DFT results

DFT-r2SCAN run on ordered GaTe0.5Se0.5, two-dimensional crystal (remark: doubtful) finished: EA = 3.65 eV
PET-OMat-S (machine-learned potential) run on CuPt-ordered In0.5Al0.5P, (11-20) surface plane, film thickness 4.0 Å finished: surface energy = 0.56 J/m²
DFT-r2SCAN run on Ga6Te3Se2S, sheet (remark: doubtful: the cell and its end members may not have kept one structure) finished: enthalpy of mixing from the two-dimensional end members Ga2TeSe and Ga2TeS of the same structure type = -1.877 meV/atom
r²SCAN+rVV10 run on B20 NiSi, (001) surface plane, film thickness 11.2 Å finished: density of states within about 0.2 eV of the Fermi energy = 0.316 states/eV per atom
DFT-PBE run on HfTiVN3 (P3m1) (remark: doubtful) finished: E_f = -1.41 eV/atom
DFT-PBEsol run on NaSn2 (Fmmm), (100) surface, 7.0 Å film (remark: doubtful) finished: density of states within about 0.2 eV of the Fermi energy = 0.490 states/eV per atom
DFT-PBEsol run on orthorhombic MgGeCSe (Pmm2) finished: V/N = 18.1 Å³/atom
DFT-PBE run on hexagonal Mn3Ge (P63/mmc), Al at the Ge position, substituted fraction x = 1/6 (remark: doubtful) finished: ΔE_sub = 0.12 eV